Computed values

cadmium bromide (0001) [P6_3mc] [4H polytype] deposited on RbYS2(0001) [R-3m] by r2SCAN+rVV10 → W_sep 0.212 J/m2, shortest film–substrate distance 3.65 Å, interface dipole potential step ΔV 2.14 eV
P63/mmc BN(0001) on P-3m1 BaMg2As2(0001), fit 3 by r2SCAN+rVV10 → W_sep 0.312 J/m2, shortest film–substrate distance 3.19 Å, interface dipole potential step ΔV -0.544 eV
titanium aluminum carbide 312 (0001) [P6_3/mmc]/magnesium oxide (100) [Fm-3m] by r2SCAN+rVV10 with HSE06 band edges (remark: this method failed a lab check: a barrier's change between two metals on one substrate) → Ec − EF at the interface 2.21 eV, EF − Ev at the interface 4.48 eV
calcium telluride (100) [Fm-3m] deposited on osmium diantimonide (110) [Pnnm] by r2SCAN+rVV10 → W_sep 0.525 J/m2, shortest film–substrate distance 3.10 Å, interface dipole potential step ΔV -0.401 eV
lead chlorofluoride (001) [P4/nmm] deposited on cadmium telluride (100) [F-43m] by r2SCAN+rVV10 → W_sep 0.223 J/m2, shortest film–substrate distance 3.02 Å, interface dipole potential step ΔV -0.0739 eV
PtCoO2(0001) [R-3m] deposited on Ta5Ge3(101) [I4/mcm] by r2SCAN+rVV10 → W_sep 6.50 J/m2, shortest film–substrate distance 2.48 Å, contact potential difference Φ(PtCoO2) − Φ(Ta5Ge3) 1.08 eV
spinel ZnIn2O4 in Fd-3m, partner: Ag(001) by r2SCAN → work of adhesion Wad on Ag(001) (r2SCAN) 0.71 J/m2
copper disulfide (110) [Pa-3] deposited on potassium telluride (110) [Fm-3m] by r2SCAN+rVV10 (remark: this method failed a lab check: work of separation) → W_sep 0.736 J/m2
erbium(10-11) [P6_3/mmc]/cadmium fluoride (111) [Fm-3m] by r2SCAN+rVV10 with HSE06 band edges (remark: this method failed a lab check: a barrier's change between two metals on one substrate; 4f levels left out) → Ec − EF at the interface 0.309 eV, EF − Ev at the interface 4.92 eV
magnesium oxide (100) [Fm-3m] deposited on germanium(100) [Fd-3m], coincidence cell 3 by r2SCAN+rVV10 → W_sep 0.358 J/m2, shortest film–substrate distance 2.85 Å, interface dipole potential step ΔV -0.309 eV
tellurium(10-10) [P3_121] deposited on indium monoselenide (0001) [R3m] by r2SCAN+rVV10 → W_sep 0.244 J/m2, shortest film–substrate distance 3.52 Å, interface dipole potential step ΔV -0.0989 eV
zirconia(100) [Pca2_1] deposited on barium telluride (100) [Fm-3m] by r2SCAN+rVV10 with HSE06 band edges → hole barrier from ZrO2 into BaTe -3.02 eV, electron barrier from BaTe into ZrO2 0.439 eV